Calculated properties

We ran the study of a defect (r²SCAN, against HSE06's band edges) on a H interstitial defect in Rb₄TiO₄ (P1̄) and found that its E_f(defect) at EF = (EV + EC)/2 for the most favorable chemical potentials is 0.70 eV.

When Hf₆Hg₄C₅ (R3̄m) is calculated with r²SCAN, the volume per atom is 15.9 Å3/atom.

When Cs₂Pd₃Bi (R3̄m) is calculated with r²SCAN, the ρ_calc is 8.39 g/cm³, the decomposition energy (negative if stable) is 214 meV atom⁻¹, the E_coh per atom is 2.72 eV/atom and the electronic density of states at the Fermi level N(EF) is 0.33 per eV per atom.

We ran r²SCAN on TiCu2 (P6/mmm) and found that its max. atomic moment is 1.23 Bohr magnetons, its Js is 0.48 T, its magnitude of the spin polarization at the Fermi level is 53 % and its energy gain of the FM state over the most stable alternative spin configuration is 56 meV per magnetic atom.

When HoOF (R3̄m) (ion: Cu, by: interstitial) is calculated with the learned potential PET-OMat (on structures that it relaxed and DFT didn't), the migration energy of interstitial copper from a machine-learned potential is 2.10 eV and the Em (Cu_i, 3D, MLIP) is 2.35 eV.

When a crystal of SnS grown at anion share 0.9 and a temperature of 700 °C, with sodium doping of 10^19.2 per cm³ is calculated with VASP (PBEsol with hybrid band edges), the common logarithm of the number of holes per cubic centimeter is 19.81, the acceptor binding energy is 0.00140 eV, the common logarithm of the compensating charge per cubic centimetre is 14.86, the log10 concentration at the solubility limit (at./cm³) is 20.53 and the supersaturation (μ − μ_sat) is -0.468 eV.

We ran r²SCAN on the LiLu₂Ir(111) surface (Fm3̄m) and found that its E_surf is 1.22 J/m².

When Be7Te5Se2 (P21) is calculated with r²SCAN, the high-frequency dielectric constant ε∞ (r2SCAN) is 6.58.

We ran HSE on K2NaAlO3 (C2/m) and found that its calculated electronic band gap is 4.71 eV.

We ran r²SCAN+rVV10 on the Ti₃Pt₂Pb₂(001) surface (I4/mmm) and found that its E_surf is 0.37 J/m².

We ran HSE on rhombohedral BaTiO3 (R3m) and found that its calculated direct gap Eg^dir is 4.33 eV. In the lab, BaTiO3 (P4mm) shows a smallest direct gap of 3.05 eV (298 K, optical absorption).

When Mg2FeH6 (Fm-3m) is calculated with r²SCAN, the ρ_calc is 2.85 g/cm³, the decomposition energy (negative if stable) is -132 meV atom⁻¹ and the E_coh per atom is 2.78 eV/atom. Experiment gives Mg2FeH6 (Fm-3m) a density of 2.72 g/cm³.